compound & system & method & remark & result \\
\hline
Cu(100) (clean surface) & ordered monolayer of the thiol C7H8S (R-SH → RS* + ½ H2, R = benzyl), coverage 5.26 molecules nm⁻², 2 per surface cell & rev-vdW-DF2 & without the metal adatoms that real thiolates bind & average number of molecule–surface bonds 3 per molecule; average adsorbate–substrate bond length d(S–Cu) 2.35 angstrom \\
bare Ir(111) & ordered monolayer of the thiol C6HF5S (R-SH → RS* + ½ H2, R = pentafluorophenyl), 3.93 molecules per nm², 2 per cell & rev-vdW-DF2 & - & average number of molecule–surface bonds 3 per molecule; average adsorbate–substrate bond length d(S–Ir) 2.51 angstrom \\
bare Cu2O(111) & ordered monolayer of the carboxylic acid C12H24O3 (R-COOH → RCOO* + H*, R = 11-hydroxyundecyl, H* on a surface anion), 4.84 molecules per nm², 3 per cell & rev-vdW-DF2 & a non-stoichiometric surface may be more stable; not every molecule is bonded to the surface; protons moved, so the layer isn't quite the equation's product; includes a rearrangement of the surface & average number of molecule–surface bonds 0.67 per molecule; average adsorbate–substrate bond length d(O–Cu) 1.85 angstrom \\
bare Al(111) & ordered monolayer of the phosphonic acid C6H7O3P (R-PO(OH)2 → RPO3* + H2, R = phenyl), 4.84 molecules per nm², 2 per cell & rev-vdW-DF2 & the molecules pull a cation off the surface, and may etch it & average number of molecule–surface bonds 3 per molecule; average adsorbate–substrate bond length d(O–Al) 1.80 angstrom \\
bare α-Al2O3(1-102) & ordered monolayer of the thiol C6H6S (R-SH → RS* + H*, R = phenyl, H* on a surface anion), 2.74 molecules per nm², 2 per cell & rev-vdW-DF2 & - & average number of molecule–surface bonds 1 per molecule; average adsorbate–substrate bond length d(S–Al) 2.35 angstrom \\
bare rutile SnO2(110) & ordered monolayer of the thiol C6H6S (R-SH → RS* + H*, R = phenyl, H* on a surface anion), 3.11 molecules per nm², 2 per cell & rev-vdW-DF2 & sensitive to the slab's thickness & average number of molecule–surface bonds 1 per molecule; average adsorbate–substrate bond length d(S–Sn) 2.53 angstrom \\
unmodified GaN (10$\bar{1}$0) surface & ordered monolayer of the thiol C12H10S (R-SH → RS* + H*, R = biphenyl-4-yl, H* on a surface anion), coverage 2.43 molecules nm⁻², 2 per surface cell & rev-vdW-DF2 & - & average number of molecule–surface bonds 1.5 per molecule; average adsorbate–substrate bond length d(S–Ga) 2.29 angstrom; length of the bond between the molecule's carbon atom and the surface gallium atom 2.35 angstrom \\
clean wz-ZnO(10$\bar{1}$0) surface & ordered monolayer of the thiol C7H8S (R-SH → RS* + H*, R = benzyl, H* on a surface anion), coverage 3.98 molecules nm⁻², 2 per surface cell & rev-vdW-DF2 & - & average number of molecule–surface bonds 1.5 per molecule; average adsorbate–substrate bond length d(S–Zn) 2.35 angstrom \\